[PBEsol] hexagonal FeGe(10-10) (P6/mmm), 7.1 Å thin film: net magnetic moment μ = 0.8 Bohr magnetons per atom
[PBE+D3(BJ)] 2H-VS₂ (P6₃/mmc), ultrathin sheet, layer count 5: net magnetic moment μ = 0.3 Bohr magnetons per atom
[PBEsol] L10 CoNi (P4/mmm): net magnetic moment μ = 1.2 Bohr magnetons per atom [expt.: CoNi (Fm-3m): saturation moment per atom = 1.2 μB (extrapolated to 0 K and infinite field, magnetic induction)]
[PBE] cubic NbMoCo₄ (F-43m): net magnetic moment μ = 0.5 Bohr magnetons per atom
[PBEsol] tetragonal CoPdGe(100) (P4/nmm), 8.9 Å thin film: net magnetic moment μ = 0.3 Bohr magnetons per atom
[PBE] hexagonal CoCu(11-20) (P-6m2), 6.1 Å thin film: net magnetic moment μ = 0.8 Bohr magnetons per atom
[PBEsol] MnWO4 (P2/c), (001) surface, 5.0 Å film: net magnetic moment μ = 0.8 Bohr magnetons per atom
[r²SCAN] rhombohedral CuCrSe₂(11-20) (R3m), 3.7 Å thin film: net magnetic moment μ = 0.8 Bohr magnetons per atom
[PBE] orthorhombic CoCu₃(001) (Cmcm), 3.5 Å thin film: net magnetic moment μ = 0.4 Bohr magnetons per atom
[vdW-DF-cx] trigonal NiGa₂S₄ (P-3m1), ultrathin sheet, number of layers: 1 (remark: doubtful: the smearing may have much effect on the result): net magnetic moment μ = 0.2 Bohr magnetons per atom
[PBE] monoclinic MnFeGa₂F₁₀ (C2/m): net magnetic moment μ = 0.6 Bohr magnetons per atom
[PBE+D2] cubic CoFe(110) (Pm-3m), 9.9 Å thin film: net magnetic moment μ = 2.2 Bohr magnetons per atom
[LDA] CoNi2 (P-3m1), (0001) surface, 6.0 Å film: net magnetic moment μ = 1.1 Bohr magnetons per atom
[optB88-vdW] CoRhAl2 (P4/mmm), (110) surface, 10.4 Å film: net magnetic moment μ = 0.0 Bohr magnetons per atom
[PBEsol] EuO (Fm-3m), (110) surface, 3.5 Å film: net magnetic moment μ = 3.5 Bohr magnetons per atom
[PBE] orthorhombic FeB₄(010), 7.9 Å thin film: net magnetic moment μ = 0.1 Bohr magnetons per atom
[LDA] Mn2ZnAl (P4/mmm), (110) surface, 7.7 Å film: net magnetic moment μ = 1.3 Bohr magnetons per atom
[PBEsol] Heusler Co2MnSi (Fm-3m): net magnetic moment μ = 1.2 Bohr magnetons per atom [expt.: saturation moment per atom = 1.27 μB (ground state)]
[LDA] tetragonal FeCoNi(100) (I4mm), 6.1 Å thin film: net magnetic moment μ = 1.7 Bohr magnetons per atom
[LDA] TiFeI6 (R3) (remark: doubtful): net magnetic moment μ = 0.5 Bohr magnetons per atom
[PBEsol] awaruite (FeNi₃): net magnetic moment μ = 1.2 Bohr magnetons per atom [expt.: saturation moment per atom = 1.22 μB (single crystal, 300 K, atomically ordered, volume magnetization)]
[LDA] HfVH4 (R-3m) (remark: doubtful): net magnetic moment μ = 0.1 Bohr magnetons per atom
[PBEsol] TiAu₂, (001) slab, thickness: approx. 13 Å (remark: doubtful: the cells may be in different spin or electronic states, so their differences needn't come from the stated change): net magnetic moment μ = 0.0 Bohr magnetons per atom
[PW91] Ni2SiO4 (Fd-3m): net magnetic moment μ = 0.6 Bohr magnetons per atom